{"compound": "SiO2(101) (α-cristobalite, 4.9 single silanols/nm²)", "system": "band of the C-C stretch of CH3 bonded to C (mixed with the rock of CH3 bonded to C; the higher in wavenumber of 2 such; 2 modes per cell) at the reacting site after the step O-SiMe3* + [AlMe2(OiPr)]2 → O-Al2Me3(OiPr)2* + SiMe4 (earlier: SiMe3(NMe2) binds at O-H and loses NMe2 as HNMe2), cell area 1.6 nm²", "method": "PBEsol", "remark": "not checked against measurements; the product may have lower forms", "IR intensity per cell with the field normal to the surface [km/mol]": 8.1}
{"compound": "amorphous InGaZnO4 with 6.9 OH per nm²", "system": "band of the Ga-O stretch of OH bonded to Ga (the lower in wavenumber of 2 such; one mode per cell) at the reacting site after the step O-H* + O-AlMe2* → (O)2AlMe* + CH4 (earlier: AlMe3 monomer binds at O-H and loses Me as CH4), 1.2 nm² cell", "method": "PBEsol", "remark": "not checked against measurements; one small patch, and a learned potential made the glass; another conformer than in r2SCAN+rVV10; the product may have lower forms", "IR intensity per cell with the field normal to the surface [km/mol]": 6.0}